Within PBEsol + Boltzmann transport with a constant mean free path, SrNi$_{2}$Sb$_{2}$ [I4/mmm] (relaxed using the r2SCAN functional) (remark: the same calculation in r2SCAN missed its lab check) is found to have an apparent carrier concentration from the magnitude of the mean Hall coefficient at 295 K of 4.22 ×10²² cm⁻³ and a Hall mobility μ$_{H}$ at 295 K per nanometer of mean free path of 1.03 cm2/V·s.
Within HSE06 + Boltzmann transport with a constant mean free path, Zr$_{5}$Sn$_{3}$N [P6$_{3}$/mcm] (relaxed using the r2SCAN functional) (remark: the same calculation in r2SCAN missed its lab check) is found to have an apparent carrier concentration from the magnitude of the mean Hall coefficient at 295 K of 0.899 ×10²² cm⁻³ and a Hall mobility μ$_{H}$ at 295 K per nanometer of mean free path of 2.65 cm2/V·s.
Within PBEsol + Boltzmann transport with a constant mean free path, Mg$_{2}$Ni$_{3}$P [R-3m] (relaxed using the r2SCAN functional) (remark: the same calculation in r2SCAN missed its lab check; so anisotropic that a polycrystal's value can lie far from the mean) is found to have an apparent carrier concentration from the magnitude of the mean Hall coefficient at 295 K of 1.89 ×10²² cm⁻³ and a Hall mobility μ$_{H}$ at 295 K per nanometer of mean free path of 3.20 cm2/V·s.
Within PBEsol + Boltzmann transport with a constant mean free path, HfPdGe [P2$_{1}$/m] (r²SCAN geometry, b < a < c setting) (remark: the same calculation in r2SCAN missed its lab check; so anisotropic that a polycrystal's value can lie far from the mean) is found to have an apparent carrier concentration from the magnitude of the mean Hall coefficient at 295 K of 0.766 ×10²² cm⁻³ and a Hall mobility μ$_{H}$ at 295 K per nanometer of mean free path of 1.65 cm2/V·s.
Within PBEsol + Boltzmann transport with a constant mean free path, SrHg2 [Imma] (r2SCAN structure, axes a < b < c) (remark: the same calculation in r2SCAN missed its lab check) is found to have an apparent carrier concentration from the magnitude of the mean Hall coefficient at 295 K of 6.54 ×10²² cm⁻³ and a Hall mobility μ$_{H}$ at 295 K per nanometer of mean free path of 0.556 cm2/V·s.
Within r²SCAN+SOC + Boltzmann transport with a constant mean free path, AgAuZn$_{2}$ [Fm-3m] (relaxed using the r2SCAN functional) (remark: the same calculation in r2SCAN missed its lab check) is found to have an apparent carrier concentration from the magnitude of the mean Hall coefficient at 295 K of 12.0 ×10²² cm⁻³ and a Hall mobility μ$_{H}$ at 295 K per nanometer of mean free path of 0.599 cm2/V·s.
LuAu$_{3}$Al$_{7}$ [R-3c] (relaxed using the r2SCAN functional) was studied in HSE06 + Boltzmann transport with a constant mean free path (remark: the same calculation in r2SCAN missed its lab check; so anisotropic that a polycrystal's value can lie far from the mean), where its apparent carrier concentration from the magnitude of the mean Hall coefficient at 295 K equals 0.671 ×10²² cm⁻³ and its Hall mobility μ$_{H}$ at 295 K per nanometer of mean free path equals 3.35 cm2/V·s.
Ta$_{5}$B$_{6}$ [Cmmm] (relaxed using the r2SCAN functional, a the shortest axis and b the longest) was studied in PBEsol + Boltzmann transport with a constant mean free path (remark: the same calculation in r2SCAN missed its lab check), where its apparent carrier concentration from the magnitude of the mean Hall coefficient at 295 K equals 2.24 ×10²² cm⁻³ and its Hall mobility μ$_{H}$ at 295 K per nanometer of mean free path equals 2.20 cm2/V·s.